First-principles data

According to r2SCAN, monoclinic Ti<sub>5</sub>Cd (P2/m) has an electronic density of states near the Fermi level (within about 0.4 eV) of 1.242 states/eV per atom and a highest phonon frequency at q = 0 for the cell used in the calculation of 267.3 cm-1.
At the PBEsol level, orthorhombic Pb<sub>3</sub>ZnSn<sub>2</sub>Te<sub>6</sub> (Amm2) (constrained to the Pb<sub>3</sub>CdSn<sub>2</sub>Te<sub>6</sub> lattice) shows an electronic density of states near the Fermi level (within about 0.4 eV) of 0.172 states/eV per atom.
At the r²SCAN+rVV10 level, Hf2ZrTa3Mn6 (Cmmm) shows an electronic density of states near the Fermi level (within about 0.4 eV) of 0.723 states/eV per atom, a spin polarisation in the vicinity of the Fermi level of -49.89 % and a maximum site-projected spin moment of 0.549 μB.
At the PBEsol+SOC level, tetragonal PtCuNi<sub>2</sub> (P4/mmm) shows an electronic density of states near the Fermi level (within about 0.4 eV) of 1.401 states/eV per atom, a maximum site-projected spin moment of 0.460 μB and a largest orbital moment magnitude on any atom of 0.060 μB.
According to r²SCAN+rVV10, tetragonal Y<sub>10</sub>ZnIn (I4/mmm) has an electronic density of states near the Fermi level (within about 0.4 eV) of 1.327 states/eV per atom and an enthalpy of mixing ΔH<sub>mix</sub> from the P4/mmm end members Y<sub>5</sub>Zn and Y<sub>5</sub>In of 9.863 meV/atom.
According to HSE06, trigonal Al<sub>3</sub>N<sub>2</sub>P (P3m1) (shear strain of +4.5% between the [0001] and [11-20] directions) has an electronic density of states near the Fermi level (within about 0.4 eV) of 0.021 states/eV per atom, an E<sub>strained</sub> − E<sub>unstrained</sub> of 5.606 meV/atom and a shear stress of 3.005 GPa.
At the r²SCAN+D3(BJ) level, monoclinic Ga<sub>2</sub>NP (Cm) shows an electronic density of states near the Fermi level (within about 0.4 eV) of 0.061 states/eV per atom and a highest phonon frequency at q = 0 for the cell used in the calculation of 584.8 cm-1.
At the PBEsol+D3 level, tetragonal Ag<sub>2</sub>CuSbSe<sub>4</sub> (I-42m) shows an electronic density of states near the Fermi level (within about 0.4 eV) of 0.361 states/eV per atom.
According to r²SCAN+D3(BJ)-ATM, orthorhombic BaPt<sub>2</sub>Au<sub>3</sub> (Cmmm) has an electronic density of states near the Fermi level (within about 0.4 eV) of 0.315 states/eV per atom and an enthalpy of mixing ΔH<sub>mix</sub> from the P6/mmm end members BaPt<sub>5</sub> and BaAu<sub>5</sub> of -48.05 meV/atom.
According to MS0, WMoPtAl9 (P312) has an electronic density of states near the Fermi level (within about 0.4 eV) of 0.351 states/eV per atom.
According to HISS, Nb4MoSi (Cmmm) has an electronic density of states near the Fermi level (within about 0.4 eV) of 0.424 states/eV per atom, a highest phonon frequency at q = 0 for the cell used in the calculation of 344.2 cm-1 and an enthalpy of mixing ΔH<sub>mix</sub> from the Cmmm end members Nb<sub>5</sub>Si and Mo<sub>5</sub>Si of -26.48 meV/atom.
According to vdW-DF2, NbWS4 (P2/m) has an electronic density of states near the Fermi level (within about 0.4 eV) of 0.580 states/eV per atom and a highest phonon frequency at q = 0 for the cell used in the calculation of 356.3 cm-1.
According to HSE06, HfZrNbN3 (P-6m2) has an electronic density of states near the Fermi level (within about 0.4 eV) of 0.297 states/eV per atom.
According to PBEsol, trigonal W<sub>5</sub>TaN<sub>6</sub> (P3m1) has an electronic density of states near the Fermi level (within about 0.4 eV) of 0.665 states/eV per atom.
At the HSE12 level, hexagonal SrAg<sub>2</sub>Al<sub>3</sub> (P6/mmm) shows an electronic density of states near the Fermi level (within about 0.4 eV) of 0.225 states/eV per atom.
At the r²SCAN-L level, Sc4HfTiIr6 (C2/m) (+1% biaxial strain in the (100) plane) shows an electronic density of states near the Fermi level (within about 0.4 eV) of 0.485 states/eV per atom.
At the PBEsol+SOC level, monoclinic CrAuSe<sub>4</sub> (P2/m) shows an electronic density of states near the Fermi level (within about 0.4 eV) of 0.237 states/eV per atom, a maximum site-projected spin moment of 2.840 μB and a largest orbital moment magnitude on any atom of 0.012 μB.
At the r2SCAN level, tetragonal Sn<sub>4</sub>Pb<sub>2</sub>SiC (I-4) shows an electronic density of states near the Fermi level (within about 0.4 eV) of 0.160 states/eV per atom, a highest phonon frequency at q = 0 for the cell used in the calculation of 508.9 cm-1 and an enthalpy of mixing ΔH<sub>mix</sub> from the I-42d end members Sn<sub>2</sub>PbSi and Sn<sub>2</sub>PbC of 1.143 meV/atom.
At the WC level, hexagonal ZrNb<sub>2</sub>N<sub>3</sub> (P-6m2) shows an electronic density of states near the Fermi level (within about 0.4 eV) of 0.307 states/eV per atom.
According to MS0, monoclinic Fe<sub>3</sub>Pt<sub>6</sub>MnNi<sub>2</sub> (C2/m) (remark: not the ground state) has an electronic density of states near the Fermi level (within about 0.4 eV) of 0.649 states/eV per atom, a spin polarisation in the vicinity of the Fermi level of -41.01 % and a maximum site-projected spin moment of 3.860 μB.
According to r2SCAN, cubic Au<sub>4</sub>In<sub>7</sub>Sb (P-43m) (remark: doubtful) has an electronic density of states near the Fermi level (within about 0.4 eV) of 0.287 states/eV per atom.
According to LDA, cubic AgIn<sub>2</sub> (Fm-3m) has an electronic density of states near the Fermi level (within about 0.4 eV) of 0.346 states/eV per atom.
According to PBEsol, Li3Ag2HgAt6 (P31m) has an electronic density of states near the Fermi level (within about 0.4 eV) of 0.217 states/eV per atom.
At the MS-B86bl level, orthorhombic W<sub>2</sub>TiMoSe<sub>8</sub> (Pmm2) shows an electronic density of states near the Fermi level (within about 0.4 eV) of 0.321 states/eV per atom.